Simulation summary

Compound; Case; Functional; Remark; Surface stress component parallel to the 5.18 Å lattice vector (positive = tensile) [N/m]; Surface stress σ_s perpendicular to the 5.18 Å cell vector (negative if compressive) [N/m]; Unsigned shear surface stress along the cell's 5.18 Å side [N/m]
isolated slab with 8 metal-atom layers built from bulk P42/nmc Hf0.5Zr0.5O2 in the (100) orientation; indexed with a = 3.6 Å, b = 3.6 Å, c = 5.2 Å, Hf and Zr on alternating planes, each surface with 3 added O in peroxide form per 37 Å²; r2SCAN+rVV10; "not checked against measurements; it may have no barrier to the lower form; only metastable"; 1.11; 0.72; 0.08